Simulation summary

r2SCAN+rVV10 run on rubidium yttrium neptunium sulfide Rb4YNp3S8 (R-3m), Np-237 Mossbauer data finished: Np Mössbauer shift δ (w.r.t. NpAl2) = 22 mm/s
DFT-r2SCAN run on yttrium nickel gallium germanide Y3NiGa3Ge2 (P-62m) finished: principal EFG component Vzz at the Y site = -2.02 ×10²¹ V/m², Y-site field-gradient asymmetry parameter = 0.61, principal EFG component Vzz at the Ni site = 1.34 ×10²¹ V/m², Ni-site field-gradient asymmetry parameter = 0.00, magnitude of the Ni quadrupole coupling constant = 5.25 MHz, highest-frequency Ni NQR line = 2.63 MHz
DFT-r2SCAN run on calcium palladium germanide Ca6PdGe2 (P-62m) finished: net spin moment = 0.02 μ_B/atom
DFT-r2SCAN run on Mg3Ga12Sn (P4/mmm) finished: absorption cross section per particle volume (C_abs/V) for a small sphere immersed in water, 400 to 700 nm = 3.1 μm²/μm³, absorption cross section per particle volume (C_abs/V) for a small sphere immersed in water, 700 to 1350 nm = 0.82 μm²/μm³
DFT-HSE06 run on nickel platinum fluoride Ni2PtF8 (C2/m) finished: computed minimum direct band gap = 4.18 eV, computed Eg (with SOC) = 4.05 eV
DFT-r2SCAN run on Li3BO3 (P21/c) finished: B/G = 1.78, longitudinal sound velocity = 8.00 km s⁻¹, speed of sound (transverse waves) = 4.54 km s⁻¹, average sound velocity = 5.04 km s⁻¹, Debye temperature TD = 733 K, κph,min = 2.3 W/(m·K)
r2SCAN shifted to the HSE06 gap + spin-orbit coupling run on Na3TeCl7 (Cm) finished: refractive index extrapolated to infinite wavelength = 1.89, electronic dielectric constant = 3.55, RI at 589 nm = 1.98, double refraction at long wavelengths = 0.058, birefringence at 589 nm = 0.068, constringence = 12
DFT-r2SCAN run on MgRhAg (P3m1) finished: absorption cross section per particle volume (C_abs/V) for a small sphere immersed in water, 400 to 700 nm = 18 μm²/μm³, absorption cross section per particle volume (C_abs/V) for a small sphere immersed in water, 700 to 1350 nm = 5.5 μm²/μm³